{"formula": "amorphous In-Zn oxide (In:Zn = 1:3)", "case": "Zn atom (bonded to 4 O; 3.62 Å from the defect) at an O vacancy (charge 0; the missing O was bonded to 2 In and 2 Zn; nearest metals In at 1.5 Å, In at 2.0 Å, Zn at 2.5 Å, Zn at 2.9 Å and Zn at 3.0 Å)", "xc": "LAK on r²SCAN geometries", "remark": "such values missed their lab check; a learned potential made the glass; includes a lasting rearrangement of the glass", "quadrupole coupling C_Q of ⁶⁷Zn [MHz]": -11.4}
{"formula": "amorphous ternary oxide containing gallium and zinc in a mole ratio of 1 to 5", "case": "Zn atom (bonded to 4 O at 1.93 to 1.99 Å), defect-free, quenched sample 3", "xc": "r2SCAN", "remark": "such values missed their lab check; a learned potential made the glass; the sign means little, as η is near 1", "quadrupole coupling C_Q of ⁶⁷Zn [MHz]": 14.0, "field-gradient asymmetry η": 0.93}
{"formula": "amorphous InGaZnO_x (In/Ga/Zn molar ratio 2/1/2)", "case": "Zn atom (bonded to 5 O; 3.06 Å from the defect) at interstitial H (charge -1; as H on metal; nearest metals Ga at 1.6 Å, Ga at 1.9 Å, Zn at 3.1 Å, In at 3.1 Å and Ga at 3.4 Å)", "xc": "HSE06 on r²SCAN geometries", "remark": "such values missed their lab check; a learned potential made the glass; usually not the lowest form at this charge; includes a lasting rearrangement of the glass", "quadrupole coupling C_Q of ⁶⁷Zn [MHz]": -28.7}
{"formula": "amorphous ternary oxide containing gallium and zinc in a mole ratio of 2 to 1", "case": "Zn atom (bonded to 4 O; 3.72 Å from the defect) at an O vacancy with one H 3.0 Å away (charge -1; as H on metal; the missing O was bonded to 2 Ga and 2 Zn; the metals nearest to the vacant site are Ga at 1.1 Å, Ga at 1.7 Å, Zn at 2.5 Å, Ga at 3.2 Å and Zn at 3.4 Å)", "xc": "HSE06 on r²SCAN geometries", "remark": "such values missed their lab check; a learned potential made the glass; metals trap two of the electrons; includes a lasting rearrangement of the glass", "quadrupole coupling C_Q of ⁶⁷Zn [MHz]": -25.3}
{"formula": "amorphous InGaZnO_x (In/Ga/Zn molar ratio 2/1/3)", "case": "Zn atom (bonded to 5 O; 2.56 Å from the defect) at interstitial H (charge +1; as a hydroxyl; nearest metals In at 2.4 Å, Zn at 2.4 Å, Zn at 2.5 Å, Zn at 2.6 Å and Zn at 2.7 Å)", "xc": "LAK on r²SCAN geometries", "remark": "such values missed their lab check; a learned potential made the glass", "quadrupole coupling C_Q of ⁶⁷Zn [MHz]": -7.5}
{"formula": "amorphous InGaZnO_x (In/Ga/Zn molar ratio 1/3/2)", "case": "Zn atom (bonded to 4 O; 2.52 Å from the defect) at an O vacancy holding two H (charge +2; as one H on metal and a hydroxyl; the missing O was bonded to 2 Ga and 2 Zn; nearest metals Zn at 1.5 Å, Ga at 1.9 Å, Zn at 2.2 Å, Ga at 2.3 Å and Ga at 3.3 Å)", "xc": "r2SCAN", "remark": "such values missed their lab check; a learned potential made the glass", "quadrupole coupling C_Q of ⁶⁷Zn [MHz]": 15.0, "field-gradient asymmetry η": 0.46}
{"formula": "amorphous ternary oxide containing gallium and zinc in a mole ratio of 1 to 1", "case": "Zn atom (bonded to 4 O at 1.90 to 2.11 Å), defect-free, quenched sample 6", "xc": "r2SCAN", "remark": "such values missed their lab check; a learned potential made the glass", "quadrupole coupling C_Q of ⁶⁷Zn [MHz]": -26.5, "field-gradient asymmetry η": 0.50}
{"formula": "amorphous ternary oxide containing indium and zinc in a mole ratio of 1 to 5", "case": "Zn atom (bonded to 4 O; 3.41 Å from the defect) at an O vacancy (charge +2; the missing O was bonded to 2 In and 2 Zn; nearest metals Zn at 2.0 Å, In at 2.4 Å, Zn at 2.6 Å, In at 2.9 Å and Zn at 3.3 Å)", "xc": "HSE06 on r²SCAN geometries", "remark": "such values missed their lab check; a learned potential made the glass", "quadrupole coupling C_Q of ⁶⁷Zn [MHz]": 22.6}
{"formula": "amorphous ternary oxide containing gallium and zinc in a mole ratio of 1 to 2", "case": "Zn atom (bonded to 4 O; 3.90 Å from the defect) at an O vacancy (charge +2; the missing O was bonded to 1 Ga and 2 Zn; nearest metals Zn at 2.1 Å, Zn at 2.1 Å, Ga at 2.5 Å, Zn at 2.9 Å and Zn at 3.3 Å)", "xc": "HSE06 on r²SCAN geometries", "remark": "such values missed their lab check; a learned potential made the glass; includes a lasting rearrangement of the glass", "quadrupole coupling C_Q of ⁶⁷Zn [MHz]": -11.6}
{"formula": "amorphous InGaZnO_x (In/Ga/Zn molar ratio 2/3/1)", "case": "Zn atom (bonded to 5 O at 1.92 to 2.17 Å), defect-free, quenched sample 5", "xc": "HSE06 on r²SCAN geometries", "remark": "such values missed their lab check; a learned potential made the glass", "quadrupole coupling C_Q of ⁶⁷Zn [MHz]": -10.8}
{"formula": "amorphous In-Zn oxide (In:Zn = 1:2)", "case": "Zn atom (bonded to 5 O; to 6 O without the defect; 2.29 Å from the defect) at an O vacancy with one H 2.9 Å away (charge -1; as H on metal; the missing O was bonded to 4 Zn; the metals nearest to the vacant site are Zn at 1.5 Å, Zn at 1.6 Å, Zn at 1.8 Å, Zn at 2.3 Å and Zn at 3.2 Å)", "xc": "HSE06 on r²SCAN geometries", "remark": "such values missed their lab check; a learned potential made the glass; it may ionize in a larger cell; metals trap two of the electrons, and in HSE06 such forms are almost never as stable as charge +1", "quadrupole coupling C_Q of ⁶⁷Zn [MHz]": -20.7}
{"formula": "amorphous InGaZnO4 of low density (4.75 g/cm³)", "case": "Zn atom (bonded to 4 O; 3.17 Å from the defect) at an O vacancy holding two H (charge 0; as two H on metals; the missing O was bonded to 1 In and 3 Zn; nearest metals Zn at 1.8 Å, In at 1.9 Å, Zn at 2.0 Å, Zn at 3.2 Å and Zn at 3.2 Å)", "xc": "HSE06 on r²SCAN geometries", "remark": "such values missed their lab check; a learned potential made the glass; includes a lasting rearrangement of the glass", "quadrupole coupling C_Q of ⁶⁷Zn [MHz]": -7.8}
{"formula": "amorphous InGaZnO_x (In/Ga/Zn molar ratio 1/1/2)", "case": "Zn atom (bonded to 4 O; to 3 O without the defect; 2.48 Å from the defect) at interstitial H (charge -1; as a hydroxyl; nearest metals Zn at 2.4 Å, Zn at 2.5 Å, Zn at 2.5 Å, Ga at 2.5 Å and Zn at 2.9 Å)", "xc": "r2SCAN", "remark": "such values missed their lab check; a learned potential made the glass; it may ionize in a larger cell; metals trap two of the electrons, and in HSE06 such forms are almost never as stable as charge +1", "quadrupole coupling C_Q of ⁶⁷Zn [MHz]": 24.0, "field-gradient asymmetry η": 0.82}
{"formula": "amorphous ternary oxide containing indium and zinc in a mole ratio of 2 to 1", "case": "Zn atom (neighbours O at 1.97, 2.00 and 2.03 Å; H at 1.64 Å; nearest metal Zn at 2.97 Å; 1.64 Å from the defect) at interstitial H (charge -1; as H on metal; nearest metals Zn at 1.6 Å, Zn at 1.8 Å, Zn at 2.9 Å, In at 2.9 Å and In at 3.1 Å)", "xc": "r2SCAN", "remark": "such values missed their lab check; a learned potential made the glass; usually not the lowest form at this charge", "quadrupole coupling C_Q of ⁶⁷Zn [MHz]": -14.6, "field-gradient asymmetry η": 0.37}
{"formula": "amorphous InGaZnO_x (In/Ga/Zn molar ratio 1/3/6)", "case": "Zn atom (bonded to 5 O; to 4 O without the defect; 2.28 Å from the defect) at an O vacancy (charge +2; the missing O was bonded to 1 In and 3 Zn; nearest metals Zn at 2.2 Å, Zn at 2.2 Å, Zn at 2.3 Å, In at 2.4 Å and Zn at 3.0 Å)", "xc": "r2SCAN", "remark": "such values missed their lab check; a learned potential made the glass; includes a lasting rearrangement of the glass", "quadrupole coupling C_Q of ⁶⁷Zn [MHz]": 13.5, "field-gradient asymmetry η": 0.45}
{"formula": "amorphous InGaZnO_x (In/Ga/Zn molar ratio 4/2/3)", "case": "Zn atom (bonded to 4 O; 3.64 Å from the defect) at an O vacancy (charge 0; the missing O was bonded to 1 In, 1 Ga and 1 Zn; nearest metals Ga at 1.7 Å, Zn at 1.9 Å, In at 2.4 Å, Zn at 3.0 Å and Zn at 3.5 Å)", "xc": "LAK on r²SCAN geometries", "remark": "such values missed their lab check; a learned potential made the glass", "quadrupole coupling C_Q of ⁶⁷Zn [MHz]": 27.1}